Q: What does r²SCAN ΔSCF on r²SCAN+rVV10 geometries give for a surface Ru atom (bonded to 9 Ru, and to F of the adsorbate; level with the adsorbate-free surface's top heavy atom) beside intact adsorbed SiMe3F on adsorbate-free Ru (0001) facet (coverage 0.99 per nm²) (remark: its lab check passed, but had no case like this; at best metastable, as a reacted form is lower)?
A: The Ru 3d5/2 binding energy (referenced to the Fermi level, calibrated to one measured line) is 279.74 eV, the Ru 3d5/2 core-level shift with respect to the substrate line is -0.26 eV, the initial-state Ru 3d5/2 chemical shift referenced to the substrate signal is -0.19 eV and the ΔBE_final(Ru 3d5/2) vs. substrate peak is -0.07 eV.

Q: What does PBEsol ΔSCF on r²SCAN+rVV10 geometries give for a surface Ru atom (bonded to 6 Al and 4 Ru, and to N of the adsorbate; 0.3 Å above the adsorbate-free surface's top heavy atom) beside intact adsorbed NO on bare RuAl(110) (coverage 1.00 per nm²) (remark: its lab check passed, but had no case like this; its calibration, in a metal, may not carry over; at best metastable, as a reacted form is lower)?
A: The Ru 3d5/2 binding energy (referenced to the Fermi level, calibrated to one measured line) is 279.83 eV.